Computed values

We ran r²SCAN on the (111) surface of NiGa2 (space group Fm-3m) (no spin) and found that its E_vac − E_F is 4.33 eV.